| Formula | Symmetry | Theory | Electronic density of states near the Fermi level (within about 0.2 eV) [states/eV per atom] |
|---|---|---|---|
| ZrBaTe6 | Amm2 | r²SCAN | 0.357 |